{"compound": "amorphous In-Ga-Zn oxide (In:Ga:Zn = 1:1:4)", "system": "Zn atom (neighbours O at 1.91, 1.93, 2.06, 2.24 and 2.25 Å; nearest metal Ga at 2.87 Å; 2.76 Å from the defect) at interstitial H (charge +1; as a hydroxyl; nearest metals Zn at 2.3 Å, Ga at 2.4 Å, Ga at 2.7 Å, Zn at 2.8 Å and Zn at 3.2 Å)", "method": "r²SCAN", "remark": "not checked against measurements; a learned potential made the glass; includes a lasting rearrangement of the glass; without the cell's charged background, about 0.2 eV higher per unit of positive charge; with the core hole its sign may differ", "initial-state Zn 1s core-level binding energy shift relative to the Zn average in the defect-free film [eV]": -0.06, "initial-state ΔBE(Zn 1s) vs. the same atom without the defect [eV]": 0.51}